Formula, Symmetry, Functional, V/N [Å3/atom]
Ag4SrAs2, R-3m, MS-B86bl, 21.0
ScSF, P4/nmm, r2SCAN meta-GGA, 13.7